Simulation summary

[DFT (PBEsol)] NiCo3GeSi3 [Amm2, orthorhombic]: average nearest-neighbor distance around Co (CN = 6) = 2.354 Å